Computed values

| Compound | Space group | Case | Method | Electron drift mobility in the field direction from Monte Carlo simulation [cm2/V·s] |
|---|---|---|---|---|
| ZnSnP2 | P-4m2 | bands: hse06, direction: fastest, kelvin: 300, field: 20, length: 50 | ensemble Monte Carlo (on r²SCAN's valleys corrected by HSE06) | 1700 |